Calculated properties

* CHCO* → CH* + CO* on Ru(10-11): r²SCAN+rVV10//rev-vdW-DF2 (remark: the same calculation in rev-vdW-DF2 missed its lab check) reaction barrier measured from the adsorbed reactant 0.53 eV